DFT results

(Be, Zr) co-doped layered hexagonal GaN with 25% Be and 25% Zr on the cation sites, layers held flat, fully relaxed, single Ga24Be12Zr12N48 SQS by r2SCAN (remark: not checked against measurements) => energy difference from the wurtzite phase, E − E_wurtzite 223.4 meV per formula unit
cubic rocksalt (B1) AlN with beryllium and hafnium substituting 8.33% and 8.33% of the cations, respectively, fully relaxed, single Al40Be4Hf4N48 SQS by PBEsol (remark: the same calculation in r2SCAN+rVV10 missed its lab check) => energy difference from the wurtzite phase, E − E_wurtzite 178.0 meV per formula unit
Ca-doped zinc-blende Zn0.67Mg0.33O (4.17% of cations replaced), fully relaxed, single Zn30Mg16Ca2O48 SQS by PBEsol (remark: not checked against measurements) => energy difference from the wurtzite phase, E − E_wurtzite 26.7 meV per formula unit
rock salt ZnO with Na on 8.33% of the cation sites and In on 8.33% of the cation sites, stress-free, one quasi-random Zn40Na4In4O48 cell by LDA (remark: the same calculation in r2SCAN+rVV10 missed its lab check) => energy difference from the wurtzite phase, E − E_wurtzite 100.1 meV per formula unit
zinc blende AlN co-doped with 4.17% Li and 4.17% Ta on the cation sites, fully relaxed, single Al44Li2Ta2N48 SQS by HSE06 on r²SCAN+rVV10 geometries (remark: not checked against measurements) => energy difference from the wurtzite phase, E − E_wurtzite 93.2 meV per formula unit
(Mg, Ge) co-doped layered hexagonal AlN with 16.7% Mg and 16.7% Ge on the cation sites, layers held flat, fully relaxed, single Al32Mg8Ge8N48 SQS by r²SCAN+rVV10 (remark: not checked against measurements) => energy difference from the wurtzite phase, E − E_wurtzite 250.5 meV per formula unit
rock salt GaN with Li on 8.33% of the cation sites and Ta on 8.33% of the cation sites, stress-free, one quasi-random Ga40Li4Ta4N48 cell by r2SCAN (remark: the same calculation in r2SCAN+rVV10 missed its lab check) => energy difference from the wurtzite phase, E − E_wurtzite 588.5 meV per formula unit
B3 (zinc blende) Al0.67Sc0.33N with 8.33% of the anion sites substituted by As, fully relaxed, single Al32Sc16N44As4 SQS by r2SCAN (remark: not checked against measurements) => energy difference from the wurtzite phase, E − E_wurtzite 103.6 meV per formula unit
halite-structured Al0.75Sc0.25N with a cation-site Be occupancy of 2.08% and an anion-site O occupancy of 2.08%, fully relaxed, single Al35Sc12BeN47O SQS by PBEsol (remark: the same calculation in r2SCAN+rVV10 missed its lab check) => energy difference from the wurtzite phase, E − E_wurtzite 83.4 meV per formula unit
(Mg, Sn) co-doped layered hexagonal AlN with 25% Mg and 25% Sn on the cation sites, layers held flat, fully relaxed, single Al24Mg12Sn12N48 SQS by HSE06 on r²SCAN+rVV10 geometries (remark: not checked against measurements) => energy difference from the wurtzite phase, E − E_wurtzite 208.4 meV per formula unit
planar-constrained hexagonal h-Zn0.67Mg0.33O doped with Ge on 4.17% of cation sites and charge-balanced by 4.17% cation vacancies, fully relaxed, single Zn28Mg16Ge2O48 SQS by LDA (remark: not checked against measurements) => energy difference from the wurtzite phase, E − E_wurtzite 13.5 meV per formula unit
(Li, Ta) co-doped layered hexagonal GaN with 4.17% Li and 4.17% Ta on the cation sites, layers held flat, fully relaxed, single Ga44Li2Ta2N48 SQS by r²SCAN+rVV10 (remark: not checked against measurements) => energy difference from the wurtzite phase, E − E_wurtzite 384.6 meV per formula unit
Y-substituted ZnO in the rocksalt structure (cation-site occupancy: 4.17% Y, 2.08% compensating vacancies), fully relaxed, single Zn45Y2O48 SQS by HSE06 on r²SCAN+rVV10 geometries (remark: the same calculation in r2SCAN+rVV10 missed its lab check) => energy difference from the wurtzite phase, E − E_wurtzite 215.7 meV per formula unit
planar-constrained hexagonal h-ZnO doped with Y on 12.5% of cation sites and charge-balanced by 6.25% cation vacancies, fully relaxed, single Zn39Y6O48 SQS by r²SCAN+rVV10 (remark: not checked against measurements) => energy difference from the wurtzite phase, E − E_wurtzite 112.1 meV per formula unit
zinc blende AlN with Ti on 8.33% of the cation sites and C on 8.33% of the anion sites, stress-free, one quasi-random Al44Ti4C4N44 cell by r2SCAN (remark: not checked against measurements) => energy difference from the wurtzite phase, E − E_wurtzite 49.6 meV per formula unit
zinc blende AlN co-doped with 12.5% Ca and 12.5% Sn on the cation sites, fully relaxed, single Al36Ca6Sn6N48 SQS by PBEsol (remark: not checked against measurements) => energy difference from the wurtzite phase, E − E_wurtzite 35.6 meV per formula unit
layered hexagonal (held flat) Al0.67Sc0.33N with C on 2.08% of the anion sites and O on 2.08% of the anion sites, fully relaxed, single Al32Sc16CN46O SQS by r²SCAN+rVV10 (remark: not checked against measurements) => energy difference from the wurtzite phase, E − E_wurtzite 80.7 meV per formula unit
planar-constrained hexagonal h-Zn0.67Mg0.33O doped with Sc on 8.33% of cation sites and charge-balanced by 4.17% cation vacancies, fully relaxed, single Zn26Mg16Sc4O48 SQS by HSE06 on r²SCAN+rVV10 geometries (remark: not checked against measurements) => energy difference from the wurtzite phase, E − E_wurtzite 8.9 meV per formula unit
(B, Gd) co-doped layered hexagonal AlN with 8.33% B and 8.33% Gd on the cation sites, layers held flat, fully relaxed, single Al40B4Gd4N48 SQS by PBEsol (remark: not checked against measurements) => energy difference from the wurtzite phase, E − E_wurtzite 246.6 meV per formula unit
zinc blende Al0.67Sc0.33N co-doped with 4.17% Zn and 4.17% Hf on the cation sites, fully relaxed, single Al28Sc16Hf2Zn2N48 SQS by r2SCAN (remark: not checked against measurements) => energy difference from the wurtzite phase, E − E_wurtzite 113.5 meV per formula unit
cubic zinc-blende ZnO with Al substituted on 4.17% of the cation sites and 2.08% of the cation sites left vacant for charge compensation, fully relaxed, single Zn45Al2O48 SQS by HSE06 on r²SCAN+rVV10 geometries (remark: not checked against measurements) => energy difference from the wurtzite phase, E − E_wurtzite 23.5 meV per formula unit
(Be, Ti) co-doped layered hexagonal GaN with 4.17% Be and 4.17% Ti on the cation sites, layers held flat, fully relaxed, single Ga44Be2Ti2N48 SQS by r²SCAN+rVV10 (remark: not checked against measurements) => energy difference from the wurtzite phase, E − E_wurtzite 435.3 meV per formula unit
rock salt AlN with P on 4.17% of the anion sites, stress-free, Al48P2N46 cell by r²SCAN+rVV10 (remark: this method missed its lab check) => energy difference from the wurtzite phase, E − E_wurtzite 398.9 meV per formula unit
layered hexagonal (held flat) Al0.75Sc0.25N with C on 2.08% of the anion sites and O on 2.08% of the anion sites, fully relaxed, single Al36Sc12CN46O SQS by LDA (remark: not checked against measurements) => energy difference from the wurtzite phase, E − E_wurtzite 69.4 meV per formula unit